## In2Al2AsP3 (R3m, no. 160)
r²SCAN results
formation energy: -0.51 eV/atom

## Ta2Mo2CN (Imm2)
PET-OMat-S (machine-learned potential) results
formation energy: -0.42 eV/atom

## GaAl2P3 (Immm, no. 71)
SG4 results
formation energy: -0.26 eV/atom

## In2CF2 (P-3m1, no. 164)
rVV10 results
formation energy: -0.85 eV/atom

## Ca2ScTaO6 (P4/mmm, no. 123)
HSE06 results
formation energy: -3.20 eV/atom

## Ti2Mo2S5Se3 (P3m1, no. 156)
r2SCAN+D3(BJ) results
formation energy: -1.12 eV/atom

## CsLiMgTe2 (I-4m2)
WC results
formation energy: -1.07 eV/atom

## CdGeAsP (I2_12_12_1, no. 24)
PBEsol results
formation energy: -0.07 eV/atom

## In2TeSe (P-6m2)
PET-OMAD-S+D3(BJ) (machine-learned potential) results
formation energy: -0.30 eV/atom

## AgMgBO3 (P-1, no. 2)
SevenNet-0 (machine-learned potential) results
formation energy: -1.97 eV/atom

## SnPtSSe3 (P3m1, no. 156)
LDA results
remark: doubtful: it relaxed to a cell whose proportions differ from the given one's by over 8%
formation energy: -0.40 eV/atom

## Pt2Si3 (P63/mmc)
AM05 results
formation energy: -0.60 eV/atom